Calculated properties

formula & space group & method & magnetization M [μ_B/atom] \\
\hline
Cd$_2$ClFH$_2$O$_2$ & Pmc2$_1$, orthorhombic & r2SCAN+rVV10 & 0.00 \\
Ag$_4$Ti$_5$ & P4/nmm, tetragonal & r2SCAN & 0.00 \\